First-principles data

Q: What does DFT (r2SCAN) give for GeAs2O4 [P21/c]?
A: The effective mass of electrons is 1.20 mₑ.

Q: What does r²SCAN+rVV10 give for RbCrGeSe3 [P21/m]?
A: The effective mass of electrons is 0.77 mₑ.

Task: estimate the r²SCAN+U+rVV10 result for CsCd2MnBr8 [P-1].
Answer: effective mass of electrons 3.40 mₑ

Task: estimate the r²SCAN+rVV10 result for C28H24Co2N6O12 [P-1].
Answer: effective mass of electrons 3.80 mₑ

Task: estimate the DFT (r2SCAN) result for CsLu2F8 [Cmmm].
Answer: effective mass of electrons 5.00 mₑ

Task: estimate the DFT (r2SCAN) result for Na2PdF5 [C2/m].
Answer: effective mass of electrons 0.85 mₑ

Task: estimate the r²SCAN+rVV10 result for antimony pentafluoride [C2/c].
Answer: effective mass of electrons 0.84 mₑ

Q: What does r²SCAN+rVV10 give for Ca3EuBi2O [I4mm]?
A: The effective mass of electrons is 0.18 mₑ.

Q: What does r²SCAN+U give for Cs2UI4Cl2 [C2/m]?
A: The effective mass of electrons is 17.00 mₑ.

Task: estimate the DFT (r2SCAN) result for Sr4Rh2HfO9 [P321].
Answer: effective mass of electrons 7.50 mₑ

Q: What does r²SCAN+rVV10 give for Ce2NiSiI2 [P3m1]?
A: The effective mass of electrons is 5.70 mₑ.

Task: estimate the r²SCAN+rVV10 result for Rb10Se4S [I4/m].
Answer: effective mass of electrons 0.34 mₑ

Task: estimate the DFT (r2SCAN) result for NaOsAsO6 [C2].
Answer: effective mass of electrons 9.90 mₑ

Task: estimate the r²SCAN+U+rVV10 result for Na3Tl3MnCl8 [R-3m].
Answer: effective mass of electrons 0.63 mₑ

Task: estimate the DFT (r2SCAN) result for Li3Ho2ErSe6 [C2/m].
Answer: effective mass of electrons 0.44 mₑ

Task: estimate the r²SCAN+rVV10 result for Tl2ZnSe4 [I-4].
Answer: effective mass of electrons 0.09 mₑ

Q: What does r²SCAN+rVV10 give for PdSCl2 [P-1]?
A: The effective mass of electrons is 1.40 mₑ.

Task: estimate the r²SCAN+rVV10 result for C3H9SBr [P21/m].
Answer: effective mass of electrons 1.10 mₑ

Q: What does r²SCAN+U+rVV10 give for Mn5O9F [P1]?
A: The effective mass of electrons is 1.80 mₑ.

Task: estimate the r²SCAN+rVV10 result for RbCeTiS4 [P21/m].
Answer: effective mass of electrons 28.00 mₑ

Q: What does DFT (r2SCAN) give for KLi2SbS4 [I-42m]?
A: The effective mass of electrons is 0.80 mₑ.

Q: What does r²SCAN+rVV10 give for CsLa2CuSe4 [Cmcm]?
A: The effective mass of electrons is 0.72 mₑ.

Q: What does DFT (r2SCAN) give for Ga(SO4)F [P-1]?
A: The effective mass of electrons is 0.60 mₑ.

Task: estimate the DFT (r2SCAN) result for Ba2Mg7H18 [P-1].
Answer: effective mass of electrons 1.10 mₑ

Task: estimate the r²SCAN+rVV10 result for RbSb2F7 [P21/c].
Answer: effective mass of electrons 1.70 mₑ

Q: What does DFT (r2SCAN) give for RbMnAtO6 [P312]?
A: The effective mass of electrons is 1.60 mₑ.

Task: estimate the DFT (r2SCAN) result for La2MnAlS6 [P21/c].
Answer: effective mass of electrons 6.50 mₑ

Q: What does DFT (r2SCAN) give for RbTl2In3F12 [R-3m]?
A: The effective mass of electrons is 0.71 mₑ.

Task: estimate the r²SCAN+rVV10 result for Ca2PCl [C2/c].
Answer: effective mass of electrons 0.47 mₑ

Q: What does r²SCAN+rVV10 give for KNaCe2Se4 [P2/m]?
A: The effective mass of electrons is 25.00 mₑ.

Q: What does r²SCAN+rVV10 give for Sc2OI3 [C2/m]?
A: The effective mass of electrons is 1.70 mₑ.

Q: What does DFT (r2SCAN) give for GaAs3O9 [Cc]?
A: The effective mass of electrons is 0.49 mₑ.